DFT results

Q: What does PET-OMat-S (machine-learned potential) give for Mg4Co3PtSb4 (space group P-43m)?
A: The K0 is 87 GPa.